Simulation summary

Crystal, Symmetry, System, Functional, Remark, Result
amorphous oxide of In and Ga in the atomic ratio 1:1, -, "O atom (neighbours Ga at 1.91 Å (which has 4 O), In at 2.05 Å (4 O), In at 2.19 Å (5 O); 3.4 Å from the defect) at an O vacancy with one H 3.4 Å away (charge 0; as H on metal; the missing O was bonded to 3 In and 1 Ga; the metals nearest to the vacant site are In at 1.6 Å, Ga at 2.2 Å, In at 2.3 Å, In at 3.3 Å and Ga at 3.6 Å)", HSE06 on r2SCAN geometries, a learned potential made the glass; this form is never the stable one in HSE06, net s spin on the atom (in its PAW sphere) 0.005 electrons; net p spin on the atom (in its PAW sphere) 0.056 electrons
interstitial H in amorphous InGaZnO4 of low density (5.24 g/cm³), -, 168-atom sample no. 8, HSE06, "a learned potential made the glass; the activation energy is too high, to judge by measurements", long-range migration barrier from the deepest site (charge +1) 1.38 eV
SiH3N(CH3)2* dissociation to SiH2N(CH3)2* + H* on the (112) face of Si-terminated tetragonal WSi2 carrying 4.8 CH3 per nm², -, surface cell area 1.24 nm², rev-vdW-DF2, the surface itself rearranges, Si-H distance in the transition state (breaking bond) 1.73 Å; magnitude of the transition state's imaginary frequency (rigid slab) 150 cm-1; net Bader charge on the adsorbate in the transition state -0.27 e; zero-point correction to the forward barrier -0.04 eV
amorphous indium gallium zinc oxide with an atomic ratio of In:Ga:Zn = 4:2:3, -, "O atom (neighbours Zn at 2.00 Å (which has 3 O), Zn at 2.10 Å (4 O), In at 2.12 Å (3 O), In at 2.21 Å (6 O); 2.72 Å from the defect) at an O vacancy holding one H (charge 0; as H on metal; the missing O was bonded to 2 In and 2 Zn; nearest metals In at 1.9 Å, Zn at 2.2 Å, In at 2.3 Å, Zn at 2.3 Å and In at 3.3 Å)", HSE06 on r2SCAN geometries, a learned potential made the glass; this form is never the stable one in HSE06, net s spin on the atom (in its PAW sphere) 0.004 electrons; net p spin on the atom (in its PAW sphere) 0.038 electrons
reaction AlH(CH3)2* → Al(CH3)2* + H* on Al-terminated γ-TiAl(110) precovered with 8.8 Cl per nm², -, surface cell area 1.37 nm², r2SCAN+rVV10//rev-vdW-DF2, "the same calculation in rev-vdW-DF2 missed its lab check on clean surfaces' barriers; the layer has a lower arrangement that the search missed; the surface itself rearranges; counts from the reactant's rearranged layer; the top may be too high, as its layer is in a higher form than the reactant's; the search may have missed a lower arrangement of the layer; may include a further rebuilding of the surface; the layer is metastable; the slab's lower magnetic state isn't used; it binds differently on the clean surface", "energy of the transition state less that on the clean surface, both relative to the gas 0.86 eV"
"SiC (polytype 3C, space group F-43m, dopant S, Si-site dopant occupancy 3.12%, concentration 1.5×10²¹ cm⁻³)", -, "periodic impurity array (q = 0), undoped r2SCAN latt. params., site sym. 3m, w/o SOC", TASK on r2SCAN geometries, not checked against measurements, shift on doping of the lowest level into which the valence band edge splits -0.069 eV; spectral weight of the lowest level into which the valence band edge splits 64 %; shift on doping of the second-lowest level into which the valence band edge splits 0.149 eV; spectral weight of the second-lowest level into which the valence band edge splits 27 %
near-interface W_Zn plus H in an a-Al2O3/a-InGaZn4O7 stack, -, 2.7 angstroms inside the InGaZn4O7 (amorphous) from interface 1, r2SCAN, one site in one model; one charge is only metastable; includes a wider rearrangement of the stack; an unsure charge correction; not checked against measurements, transition level above valence band of amorphous InGaZn4O7 (+5/+4) 3.46 eV
the reaction Ir(cod)(Cp)* → Ir(cyclo[CCHCHCHCH])(cod)* + H* on Ir(211) precovered with 7.7 CO per nm², -, "1.82 nm² cell, cod: 1,5-cyclooctadiene", harmonic transition-state theory on rev-vdW-DF2, "this method missed its lab check on clean surfaces' barriers; the saddle has no imaginary mode on a rigid slab; the barrier may be too low, as DFT didn't follow the whole path; any barrier to entering the layer is left out; may be too fast, as any rise to the separated fragments isn't counted", "log10 of the reaction probability per collision from the gas (300 °C, if the layer doesn't block it) 0.0"
polar Pca2₁ Hf0.5Zr0.5O2 with cation-site Y and anion-site F fractions of 3.12% and 1.56% respectively, -, "zero stress, single Zr16Hf15YO63F SQS, single domain, axis 1 ∥ long axis, axis 3 ∥ P (fluorite reference)", r2SCAN+rVV10, not checked against measurements, elastic constant C11 387 GPa; elastic constant C22 398 GPa; elastic constant C33 386 GPa; elastic constant C23 130 GPa; elastic constant C13 115 GPa; elastic constant C12 151 GPa
GaSb, -, "O atom occupying a Sb lattice site (O_{Sb}), spin-polarized, total moment 1 μB at charge state 0 and 0 μB at charge state -1, not the lowest-energy structure but a metastable one at charge state -1", r2SCAN, "one charge is never the lowest (negative U); from an extrapolated curve; such barriers missed their lab check, and real ones can be far lower", classical capture barrier from the configuration-coordinate curves (hole capture at charge -1) 0.01 eV
Cu, "Fm-3m, cubic", "adsorbed B* on the (111) facet, unreconstructed, with the B step (close-packed, with a triangular microfacet), on the vicinal (332) surface with terraces 11.7 Å wide, one B per 7.6 Å of step, with B at the step, bonded to 1 Cu of the step's edge, 1 Cu of the terrace and 2 Cu of the step's foot", PBEsol, -, height above the unrelaxed step edge -0.75 Å; offset from the unrelaxed step edge towards the lower terrace 1.63 Å; shortest B-Cu distance 1.93 Å
gas-phase reaction Rh(cod)Cp + PH3 → Rh(PH2)(cod) + CpH, -, "cod: 1,5-cyclooctadiene", transition-state theory with Eckart tunneling on r2SCAN-D4//ωB97X-D3(BJ), the same calculation in ωB97M-V missed its lab check on rates, "log10 of the rate constant in cm³ molecule⁻¹ s⁻¹ (100 °C, high-pressure limit) -27.3; log10 of the rate constant in cm³ molecule⁻¹ s⁻¹ (200 °C, high-pressure limit) -23.8; log10 of the rate constant in cm³ molecule⁻¹ s⁻¹ (300 °C, high-pressure limit) -22.0; log10 of the rate constant in cm³ molecule⁻¹ s⁻¹ (400 °C, high-pressure limit) -20.7"
Ni2Al3, "P-3m1, trigonal", "sulfur trapped by the aluminum vacancy, energetically preferred Al site, S adjacent to 5 Ni and 6 Al, includes forming the vacancy, sulfur uptake from H2S giving off H2, removed atom going to pure aluminum", r2SCAN, not checked against measurements, solution energy (without zero-point energy) 1.80 eV; solution energy (with zero-point energy) 1.69 eV
(0001) surface of β-Si3N4 bearing 6.0 NH2 and 6.0 NH per square nanometer, -, "band of the bend of NH bonded to two Si (the highest in wavenumber of 3 such; one mode per cell) at the reacting site after the step N-H* + B2H6 → N-B2H5* + H2, cell area 1.5 nm²", PBEsol, such values missed their lab check in r2SCAN+rVV10; the product may have lower forms, harmonic wavenumber 1213 cm-1
antipolar orthorhombic (Pbca) Hf0.5Zr0.5O2 with Se on 6.25% of the anion sites, -, "stress-free, one quasi-random Hf16Zr16O60Se4 cell", r2SCAN+rVV10, not checked against measurements; the antipolar phase is strongly distorted, shortest edge of the pseudocubic cell 5.115 Å; middle edge of the pseudocubic cell 5.129 Å; longest edge of the pseudocubic cell 5.318 Å
C on Si's site near the interface of Al2O3 on 4H-SiC(0001), -, "0.6 Å into the 4H-SiC from interface 2, the C face, (000-1), of 4H-SiC against Al2O3, at a site bonded to 4 C", HSE06, one site in one model; this method missed its lab check, isotropic C-13 hyperfine coupling of the atom with the most spin (charge state +1) 204.2 MHz